Q: What does rev-vdW-DF2 give for the band of the Hf-O stretch of OH bonded to Hf (mixed with the motion of the slab's own bonds; the higher in wavenumber of 2 such; one mode per cell) at the reacting site before the step O-H* + O-Hf(OH)3* → (O)2Hf(OH)2* + H2O (earlier: HfCl4 binds at O-H and loses Cl as HCl, then H2O replaces the grafted group's Cl with OH, releasing HCl (three times)) on a-SiO₂ with 4.1 surface OH sites per nm² (1.5 nm² surface cell) (remark: such values missed their lab check in r2SCAN+rVV10; one small patch, and a learned potential made the glass; less sure, as it couples to atoms that were held)?
A: The wave number (harmonic) is 687 1/cm.